First-principles data

Compound  Symmetry  System  Theory  Surface energy [J/m²]
PdPtSrO6  P312, #149  (11-20) face, 10.4 Å slab  r2SCAN  1.36